Computed values

PBEsol ΔSCF on r2SCAN+rVV10 geometries run on β-Si3N4(0001) termination carrying 6.0 NH2 + 6.0 NH per nm², N atom (in C8H21N3Ta; bonded to C and Ta) of the adsorbed product of the step N-Ta(NtBu)(NEt2)2* + NH3 → N-Ta(NtBu)(NH2)(NEt2)* + HNEt2 (earlier: Ta(NtBu)(NEt2)3 binds at N-H and loses NEt2 as HNEt2), adsorbate coverage of 0.67 per nm² (remark: its lab check passed, but had no case like this; the product may have lower forms) finished: core-level N 1s binding energy (from the vacuum level of the adsorbate-free surface, calibrated to one measured line) = 401.08 eV, core-level N 1s binding-energy shift (relative to the substrate's own line) = 0.53 eV